Relaxed structures from a DFT study of Pt on Hf's site in HfZrO4 (P-1)

They can include metastable forms and reference structures, such as a clean host or a free molecule. Learned potentials proposed many of the starting structures, and made any amorphous part.

A periodic cell (Hf11O48PtZr12, charge +2), relaxed in DD-RSH-CAM:
72
Lattice="-6.0065 5.1987 -5.2178 -6.0416 -5.2094 -5.2139 -3.3502 0.0228 10.493" pbc="T T T"
O -8.586 -0.888 -7.081
Zr -10.245 0.204 -6.731
Hf -7.395 -2.385 -6.318
Hf -7.369 2.765 -6.318
O -9.058 1.665 -5.971
O -10.938 -1.282 -5.326
O -6.224 -3.903 -5.053
O -6.233 1.204 -5.106
O -11.405 1.256 -5.134
O -8.133 -1.68 -4.472
O -8.133 3.468 -4.44
Hf -9.827 -2.814 -4.098
Hf -9.828 2.366 -4.119
Zr -12.065 -0.232 -3.676
Zr -6.935 -0.234 -3.687
O -8.625 0.891 -3.363
O -5.317 -1.44 -2.757
O -5.768 -3.779 -2.657
O -10.498 -1.341 -2.702
O -5.366 3.857 -2.731
O -10.95 1.34 -2.456
O -5.781 1.304 -2.467
O -12.815 -0.91 -1.797
O -7.638 -0.893 -1.819
O -2.529 -0.919 -1.836
O -7.653 4.306 -1.817
Zr -14.516 0.145 -1.484
Zr -9.359 0.221 -1.493
Zr -4.202 0.218 -1.491
Hf -6.455 2.802 -1.062
Hf -6.492 -2.368 -1.035
O -3.004 1.68 -0.754
O -8.162 -3.515 -0.728
O -8.171 1.705 -0.738
O -10.045 -1.258 -0.074
O -4.919 -1.268 -0.109
O -10.492 1.277 0.154
O -5.336 1.28 0.158
O -12.382 -1.675 0.823
O -7.238 -1.676 0.797
O -7.24 3.528 0.791
Hf -8.928 -2.805 1.144
Hf -8.915 2.381 1.131
Zr -0.955 -0.281 1.524
Zr -11.163 -0.199 1.534
Zr -6.015 -0.213 1.557
O -7.717 -4.249 1.945
O -7.705 0.916 1.897
O -2.59 0.909 1.866
O -12.899 0.999 1.889
O -4.468 -1.351 2.523
O -9.575 3.869 2.528
O -9.622 -1.34 2.552
O -10.077 -3.89 2.815
O -10.032 1.34 2.769
O -4.899 1.34 2.784
O -6.793 -0.944 3.435
Zr -8.438 0.227 3.739
Zr -3.348 0.232 3.74
Hf -5.573 -2.401 4.161
Hf -5.563 2.823 4.178
O -7.262 1.703 4.503
O -7.325 -3.539 4.65
O -9.181 3.928 5.145
O -9.085 -1.368 5.216
O -4.14 -1.268 5.163
O -4.44 1.292 5.406
O -6.491 -1.755 6.086
Pt -8.081 -2.808 6.309
Hf -8.029 2.392 6.361
Zr -5.15 -0.174 6.821
O -6.819 0.93 7.123

A periodic cell (Hf11O48PtZr12, charge +1, net moment 1 μB), relaxed in DD-RSH-CAM with forces of up to 0.24 eV/Å left:
72
Lattice="-6.0065 5.1987 -5.2178 -6.0416 -5.2094 -5.2139 -3.3502 0.0228 10.493" pbc="T T T"
O -8.601 -0.872 -7.132
Zr -10.339 0.182 -6.623
Hf -7.423 -2.381 -6.325
Hf -7.371 2.802 -6.288
O -9.081 1.682 -6.02
O -10.961 -1.293 -5.299
O -6.229 1.235 -5.098
O -6.232 -3.854 -5.001
O -11.352 1.26 -4.984
O -8.154 -1.668 -4.498
O -8.112 3.493 -4.442
Hf -9.836 -2.836 -4.093
Hf -9.787 2.377 -4.096
Zr -6.919 -0.266 -3.678
Zr -12.07 -0.237 -3.64
O -8.6 0.89 -3.355
O -5.395 -1.532 -2.817
O -10.496 -1.358 -2.688
O -5.338 3.802 -2.706
O -5.799 1.271 -2.463
O -10.903 1.33 -2.415
O -5.951 -4.111 -2.232
O -12.815 -0.907 -1.781
O -7.656 -0.949 -1.832
O -2.542 -0.913 -1.841
O -7.719 4.211 -1.832
Zr -9.336 0.204 -1.49
Zr -4.222 0.197 -1.5
Zr -14.52 0.185 -1.449
Hf -6.471 -2.464 -1.084
Hf -6.48 2.783 -1.062
O -3.035 1.686 -0.766
O -8.199 -3.531 -0.71
O -8.16 1.665 -0.719
O -10.038 -1.268 -0.067
O -4.926 -1.287 -0.142
O -10.493 1.279 0.18
O -5.34 1.264 0.159
O -7.236 -1.71 0.795
O -12.405 -1.609 0.814
O -7.23 3.507 0.801
Hf -8.91 -2.829 1.14
Hf -8.925 2.399 1.133
Zr -11.087 -0.245 1.538
Zr -6.042 -0.239 1.527
Zr -0.883 -0.204 1.583
O -13 1.164 1.809
O -7.743 -4.299 1.918
O -7.724 0.919 1.881
O -2.585 0.921 1.869
O -9.617 -1.335 2.522
O -4.478 -1.346 2.494
O -9.576 3.874 2.549
O -10.064 -3.863 2.832
O -4.906 1.339 2.777
O -10.056 1.35 2.773
O -6.784 -0.913 3.41
Zr -3.336 0.222 3.729
Zr -8.43 0.263 3.73
Hf -5.529 -2.364 4.136
Hf -5.555 2.822 4.177
O -7.276 -3.49 4.482
O -7.257 1.724 4.504
O -9.088 -1.28 5.113
O -4.034 -1.262 5.139
O -9.157 3.964 5.17
O -4.468 1.301 5.41
O -6.326 -1.638 6.013
Pt -8.002 -2.642 6.082
Hf -8.037 2.39 6.371
Zr -5.133 -0.173 6.808
O -6.824 0.937 7.121

A periodic cell (Hf11O48PtZr12), relaxed in DD-RSH-CAM with forces of up to 0.30 eV/Å left:
72
Lattice="-6.0065 5.1987 -5.2178 -6.0416 -5.2094 -5.2139 -3.3502 0.0228 10.493" pbc="T T T"
O -8.595 -0.874 -7.097
Zr -10.3 0.259 -6.725
Hf -7.393 -2.369 -6.327
Hf -7.36 2.81 -6.293
O -9.053 1.702 -5.972
O -10.95 -1.263 -5.327
O -6.233 1.233 -5.097
O -6.213 -3.864 -5.016
O -11.345 1.29 -4.999
O -8.127 -1.678 -4.484
O -8.092 3.506 -4.433
Hf -9.829 -2.813 -4.111
Hf -9.766 2.379 -4.092
Zr -6.894 -0.277 -3.671
Zr -12.057 -0.214 -3.662
O -8.582 0.889 -3.349
O -5.369 -1.531 -2.79
O -10.489 -1.342 -2.709
O -5.353 3.796 -2.725
O -5.787 1.274 -2.461
O -10.895 1.346 -2.421
O -5.992 -4.084 -2.237
O -12.801 -0.888 -1.784
O -7.647 -0.933 -1.82
O -2.519 -0.892 -1.824
O -7.711 4.237 -1.827
Zr -14.504 0.201 -1.454
Zr -9.335 0.214 -1.481
Zr -4.212 0.197 -1.502
Hf -6.468 -2.449 -1.073
Hf -6.458 2.811 -1.073
O -3.027 1.703 -0.781
O -8.213 -3.493 -0.712
O -8.147 1.681 -0.722
O -4.917 -1.27 -0.128
O -10.061 -1.246 -0.082
O -10.476 1.303 0.169
O -5.333 1.277 0.153
O -12.386 -1.679 0.821
O -7.24 -1.69 0.806
O -7.216 3.519 0.799
Hf -8.94 -2.787 1.147
Hf -8.915 2.403 1.133
Zr -11.235 -0.157 1.545
Zr -6.028 -0.225 1.533
Zr -0.863 -0.187 1.569
O -12.972 1.025 1.831
O -7.74 -4.274 1.905
O -7.708 0.924 1.871
O -2.588 0.925 1.853
O -9.636 -1.307 2.526
O -4.467 -1.335 2.502
O -9.564 3.891 2.538
O -10.057 -3.849 2.824
O -10.034 1.372 2.777
O -4.902 1.353 2.772
O -6.775 -0.904 3.419
Zr -3.326 0.243 3.724
Zr -8.45 0.254 3.718
Hf -5.519 -2.353 4.145
Hf -5.56 2.831 4.171
O -7.254 -3.492 4.49
O -7.271 1.726 4.482
O -9.066 -1.281 5.127
O -4.014 -1.246 5.132
O -9.141 3.96 5.153
O -4.472 1.303 5.41
O -6.289 -1.685 6.045
Pt -7.969 -2.681 6.107
Hf -8.033 2.385 6.363
Zr -5.131 -0.182 6.802
O -6.836 0.905 7.103

A periodic cell (Hf11O48PtZr12, charge -1, net moment 1 μB), relaxed in DD-RSH-CAM with forces of up to 0.14 eV/Å left:
72
Lattice="-6.0065 5.1987 -5.2178 -6.0416 -5.2094 -5.2139 -3.3502 0.0228 10.493" pbc="T T T"
O -8.581 -0.944 -7.057
Zr -10.254 0.243 -6.737
Hf -7.383 -2.381 -6.3
Hf -7.347 2.828 -6.278
O -9.033 1.704 -5.962
O -10.955 -1.278 -5.325
O -6.24 1.33 -5.07
O -6.24 -3.858 -5.04
O -11.339 1.291 -4.998
O -8.161 -1.705 -4.437
O -8.096 3.531 -4.431
Hf -9.84 -2.826 -4.114
Hf -9.77 2.387 -4.097
Zr -6.915 -0.259 -3.699
Zr -12.055 -0.213 -3.67
O -8.594 0.899 -3.352
O -5.381 -1.47 -2.788
O -10.5 -1.343 -2.716
O -5.354 3.797 -2.723
O -5.79 1.287 -2.459
O -10.897 1.346 -2.421
O -5.969 -4.073 -2.249
O -12.801 -0.891 -1.787
O -7.657 -0.93 -1.821
O -2.521 -0.89 -1.826
O -7.701 4.242 -1.826
Zr -9.338 0.21 -1.478
Zr -4.228 0.191 -1.509
Zr -14.493 0.228 -1.442
Hf -6.46 -2.442 -1.091
Hf -6.458 2.812 -1.074
O -3.045 1.682 -0.768
O -8.201 -3.498 -0.728
O -8.151 1.687 -0.734
O -10.046 -1.268 -0.111
O -4.913 -1.278 -0.128
O -10.466 1.289 0.173
O -5.357 1.263 0.153
O -12.359 -1.718 0.818
O -7.232 -1.699 0.797
O -7.218 3.517 0.801
Hf -8.938 -2.792 1.132
Hf -8.918 2.401 1.127
Zr -6.043 -0.23 1.534
Zr -11.22 -0.191 1.572
Zr -0.848 -0.164 1.563
O -7.738 -4.276 1.895
O -12.879 0.85 1.919
O -7.717 0.918 1.853
O -2.593 0.916 1.858
O -9.611 -1.33 2.5
O -4.476 -1.335 2.505
O -9.56 3.887 2.544
O -10.048 -3.85 2.815
O -4.907 1.346 2.771
O -10.032 1.377 2.788
O -6.79 -0.904 3.427
Zr -3.319 0.237 3.724
Zr -8.479 0.27 3.727
Hf -5.53 -2.355 4.159
Hf -5.563 2.83 4.166
O -7.226 -3.512 4.487
O -7.274 1.727 4.478
O -3.988 -1.252 5.126
O -9.285 -1.1 5.052
O -9.126 3.993 5.162
O -4.463 1.29 5.399
O -6.248 -1.679 6.05
Pt -7.962 -2.651 6.105
Hf -8.026 2.394 6.37
Zr -5.12 -0.185 6.803
O -6.837 0.901 7.099

A periodic cell (Hf11O48PtZr12, charge -2), relaxed in DD-RSH-CAM:
72
Lattice="-6.0065 5.1987 -5.2178 -6.0416 -5.2094 -5.2139 -3.3502 0.0228 10.493" pbc="T T T"
O -8.537 -0.935 -7.043
Zr -10.185 0.202 -6.734
Hf -7.302 -2.423 -6.262
Hf -7.326 2.834 -6.277
O -8.973 1.652 -5.93
O -6.483 -4.07 -5.255
O -10.945 -1.248 -5.327
O -11.341 1.297 -5.056
O -6.231 1.344 -5.058
O -8.146 -1.713 -4.401
O -8.086 3.523 -4.416
Hf -9.831 -2.814 -4.114
Hf -9.796 2.401 -4.096
Zr -12.063 -0.206 -3.666
Zr -6.926 -0.22 -3.735
Pt -4.383 -2.772 -3.329
O -8.606 0.924 -3.347
O -10.487 -1.34 -2.717
O -5.416 -1.185 -2.667
O -5.333 3.883 -2.719
O -5.785 1.395 -2.459
O -5.841 -3.852 -2.427
O -10.919 1.352 -2.449
O -12.788 -0.903 -1.791
O -7.695 -0.895 -1.798
O -2.496 -0.839 -1.769
O -7.644 4.334 -1.796
Zr -9.361 0.237 -1.49
Zr -4.223 0.255 -1.492
Zr -14.503 0.272 -1.445
Hf -6.461 2.85 -1.077
Hf -6.474 -2.351 -1.045
O -8.181 -3.473 -0.776
O -8.171 1.736 -0.758
O -3.09 1.781 -0.793
O -10.034 -1.279 -0.107
O -4.893 -1.253 -0.088
O -10.467 1.254 0.171
O -5.369 1.277 0.159
O -12.303 -1.771 0.842
O -7.211 -1.713 0.831
O -7.199 3.485 0.819
Hf -8.941 -2.831 1.108
Hf -8.927 2.402 1.124
Zr -0.854 -0.151 1.477
Zr -11.132 -0.256 1.566
Zr -6.029 -0.207 1.572
O -7.778 -4.36 1.779
O -12.865 0.706 1.805
O -7.734 0.9 1.846
O -2.616 0.9 1.835
O -9.556 -1.347 2.504
O -4.467 -1.33 2.524
O -9.578 3.858 2.544
O -10.051 -3.829 2.712
O -10.043 1.359 2.792
O -4.915 1.353 2.759
O -6.757 -0.839 3.479
Zr -3.34 0.213 3.724
Zr -8.491 0.247 3.765
Hf -5.68 -2.417 4.233
Hf -5.575 2.825 4.158
O -7.294 -3.501 4.266
O -7.28 1.734 4.483
O -9.319 -1.081 5.065
O -4.019 -1.258 5.152
O -9.079 3.932 5.169
O -4.454 1.266 5.349
O -6.255 -1.792 6.18
Hf -8.02 2.425 6.382
Zr -5.128 -0.21 6.798
O -6.846 0.889 7.091

A periodic cell (Hf11O48PtZr12, charge -3, net moment 1 μB), relaxed in DD-RSH-CAM:
72
Lattice="-6.0065 5.1987 -5.2178 -6.0416 -5.2094 -5.2139 -3.3502 0.0228 10.493" pbc="T T T"
O -8.534 -0.933 -7.036
Zr -10.207 0.244 -6.777
Hf -7.305 -2.412 -6.261
Hf -7.325 2.841 -6.271
O -8.95 1.637 -5.906
O -6.478 -4.065 -5.258
O -10.953 -1.236 -5.327
O -6.226 1.344 -5.055
O -11.334 1.315 -5.043
O -8.146 -1.721 -4.396
O -8.085 3.517 -4.42
Hf -9.837 -2.815 -4.12
Hf -9.787 2.4 -4.094
Zr -12.052 -0.201 -3.671
Zr -6.932 -0.223 -3.719
Pt -4.387 -2.731 -3.27
O -8.591 0.929 -3.33
O -10.49 -1.346 -2.719
O -5.327 3.864 -2.723
O -5.468 -1.139 -2.593
O -10.903 1.337 -2.456
O -5.787 1.403 -2.459
O -6.051 -4.029 -2.315
O -12.781 -0.896 -1.787
O -7.74 -0.936 -1.805
O -2.475 -0.824 -1.765
O -7.689 4.265 -1.819
Zr -9.358 0.233 -1.482
Zr -4.22 0.243 -1.492
Zr -14.496 0.283 -1.442
Hf -6.457 -2.387 -1.072
Hf -6.457 2.853 -1.081
O -8.209 -3.471 -0.771
O -3.092 1.789 -0.797
O -8.15 1.705 -0.742
O -10.042 -1.276 -0.102
O -4.878 -1.258 -0.075
O -10.467 1.268 0.174
O -5.367 1.272 0.154
O -12.301 -1.782 0.843
O -7.208 -1.717 0.813
O -7.183 3.478 0.826
Hf -8.935 -2.821 1.105
Hf -8.921 2.41 1.119
Zr -0.85 -0.142 1.488
Zr -11.145 -0.252 1.576
Zr -6.031 -0.213 1.559
O -7.776 -4.362 1.768
O -12.87 0.676 1.809
O -7.735 0.9 1.842
O -2.643 0.883 1.814
O -9.548 -1.334 2.507
O -4.485 -1.338 2.527
O -9.567 3.864 2.542
O -10.028 -3.804 2.717
O -10.04 1.367 2.793
O -4.924 1.351 2.758
O -6.771 -0.838 3.448
Zr -3.329 0.213 3.718
Zr -8.493 0.248 3.762
O -7.275 -3.491 4.245
Hf -5.663 -2.387 4.218
Hf -5.574 2.823 4.157
O -7.28 1.734 4.475
O -3.919 -1.249 5.128
O -9.32 -1.075 5.073
O -9.069 3.936 5.167
O -4.465 1.273 5.353
O -6.172 -1.675 6.058
Hf -8.02 2.42 6.386
Zr -5.106 -0.198 6.783
O -6.847 0.891 7.098

A periodic cell (Hf11O48PtZr12, charge -4), relaxed in DD-RSH-CAM with forces of up to 0.21 eV/Å left:
72
Lattice="-6.0065 5.1987 -5.2178 -6.0416 -5.2094 -5.2139 -3.3502 0.0228 10.493" pbc="T T T"
O -8.564 -0.945 -6.994
Zr -10.261 0.241 -6.644
Hf -7.327 -2.41 -6.274
Hf -7.347 2.833 -6.249
O -9.021 1.703 -5.87
O -6.611 -4.103 -5.288
O -10.951 -1.266 -5.284
O -11.341 1.295 -4.983
O -6.231 1.307 -5.038
O -8.138 -1.737 -4.37
O -8.072 3.518 -4.368
Hf -9.824 -2.827 -4.11
Hf -9.766 2.396 -4.038
Zr -6.871 -0.281 -3.668
Zr -12.075 -0.221 -3.657
O -8.59 0.894 -3.325
O -10.493 -1.344 -2.696
O -5.296 3.872 -2.71
O -5.446 -1.212 -2.545
O -5.797 1.393 -2.464
O -10.91 1.343 -2.401
O -5.924 -3.995 -2.276
O -12.804 -0.89 -1.805
O -7.734 -0.942 -1.772
O -2.52 -0.878 -1.79
O -7.643 4.3 -1.78
Zr -14.546 0.243 -1.502
Zr -9.35 0.225 -1.459
Zr -4.246 0.195 -1.513
Hf -6.435 -2.384 -1.077
Hf -6.446 2.833 -1.076
O -8.213 -3.434 -0.778
O -8.118 1.713 -0.761
O -3.123 1.778 -0.789
O -10.047 -1.288 -0.104
O -4.873 -1.277 -0.043
O -10.345 1.259 0.213
O -5.371 1.254 0.154
Pt -13.293 1.443 0.436
O -7.147 3.427 0.837
O -12.322 -1.746 0.865
O -7.196 -1.733 0.858
Hf -8.932 -2.81 1.131
Hf -8.902 2.407 1.133
Zr -0.809 -0.117 1.515
O -7.863 -4.488 1.643
Zr -11.2 -0.201 1.608
Zr -6.027 -0.202 1.56
O -7.737 0.895 1.846
O -2.608 0.89 1.846
O -12.729 0.927 2.188
O -9.582 -1.293 2.499
O -4.462 -1.324 2.536
O -9.594 3.865 2.55
O -10.079 -3.787 2.691
O -10.017 1.383 2.84
O -4.904 1.369 2.753
O -6.705 -0.729 3.46
Zr -3.307 0.237 3.741
O -7.554 -3.177 3.767
Zr -8.496 0.242 3.781
Hf -5.659 -2.323 4.193
Hf -5.566 2.837 4.171
O -7.289 1.762 4.484
O -3.886 -1.252 5.113
O -9.314 -1.104 5.082
O -9.11 3.9 5.168
O -4.474 1.286 5.338
O -6.198 -1.542 5.962
Hf -8.031 2.424 6.386
Zr -5.132 -0.193 6.766
O -6.855 0.914 7.109
